180° ferroelectric domain wall parallel to (010) in the polar orthorhombic (Pca2_1) phase of HfO₂, with the tetragonal pattern reversed and the polar layers shifted by half a cell, at +2% biaxial strain across the polar axis / r²SCAN+rVV10 (remark: not checked against measurements) / DW energy 329.4 mJ/m² / polarization change across the domain wall, O staying in its cation tetrahedron 93.4 μC cm⁻² / domain-wall expansion (wall-normal) 4 pm
180° ferroelectric domain wall parallel to (010) in the polar orthorhombic (Pca2_1) phase of ZrO₂, tetragonal motif and polar-layer registry both preserved, strains εaa = +1.5% and εbb = 0% transverse to the polarization / LDA on r²SCAN+rVV10 geometries (remark: not checked against measurements) / DW energy 354.8 mJ/m² / Eb for whole-wall migration by one step, oxygen staying within its cation tetrahedron 15.5 mJ/m²